Computed values

According to DFT-r2SCAN, the strontium platinum aluminum phosphide Sr2Pt7AlP3 (space group #119) has a reflectivity (450 nm) of 46 %, a reflectivity (550 nm) of 53 %, a reflectivity (633 nm) of 55 % and a reflectivity (650 nm) of 55 %.
At the DFT-r2SCAN level, ZrCoAl4 intermetallic (space group #51) shows a reflectivity (450 nm) of 50 %, a reflectivity (550 nm) of 51 %, a reflectivity (633 nm) of 57 % and a reflectivity (650 nm) of 58 %.
According to DFT-r2SCAN, LaPt2Zn (space group Pmmn) has a reflectivity (450 nm) of 48 %, a reflectivity (550 nm) of 57 %, a reflectivity (633 nm) of 58 % and a reflectivity (650 nm) of 59 %.
According to DFT-r2SCAN, V2MnIr (space group F-43m) has a reflectivity (450 nm) of 60 %, a reflectivity (550 nm) of 62 %, a reflectivity (633 nm) of 60 % and a reflectivity (650 nm) of 59 %.
At the DFT-r2SCAN level, YCo3ZnB (space group P6/mmm) shows a reflectivity (450 nm) of 47 %, a reflectivity (550 nm) of 53 %, a reflectivity (633 nm) of 56 % and a reflectivity (650 nm) of 56 %.
According to DFT-r2SCAN, Zr2Pd4Cu3 (space group C2/m) has a reflectivity (450 nm) of 52 %, a reflectivity (550 nm) of 51 %, a reflectivity (633 nm) of 50 % and a reflectivity (650 nm) of 51 %.
According to DFT-r2SCAN, CaMg5 intermetallic (space group #65) has a reflectivity (450 nm) of 79 %, a reflectivity (550 nm) of 83 %, a reflectivity (633 nm) of 84 % and a reflectivity (650 nm) of 84 %.
According to DFT-r2SCAN, TiRh6Al intermetallic (space group #123) has a reflectivity (450 nm) of 66 %, a reflectivity (550 nm) of 68 %, a reflectivity (633 nm) of 69 % and a reflectivity (650 nm) of 69 %.
According to DFT-r2SCAN, Ca2AgAl7 (space group P-4m2) has a reflectivity (450 nm) of 66 %, a reflectivity (550 nm) of 61 %, a reflectivity (633 nm) of 58 % and a reflectivity (650 nm) of 58 %.
According to DFT-r2SCAN, the lanthanum palladium platinum phosphide La2Pd2Pt6P (space group #38) has a reflectivity (450 nm) of 53 %, a reflectivity (550 nm) of 57 %, a reflectivity (633 nm) of 59 % and a reflectivity (650 nm) of 59 %.
According to DFT-r2SCAN, the yttrium rhodium phosphide Y3Rh4P4 (space group #71) has a reflectivity (450 nm) of 46 %, a reflectivity (550 nm) of 47 %, a reflectivity (633 nm) of 45 % and a reflectivity (650 nm) of 46 %.
According to DFT-r2SCAN, the magnesium scandium tantalum nitride Mg3Sc2TaN6 (space group #12) has a reflectivity (450 nm) of 22 %, a reflectivity (550 nm) of 17 %, a reflectivity (633 nm) of 14 % and a reflectivity (650 nm) of 13 %.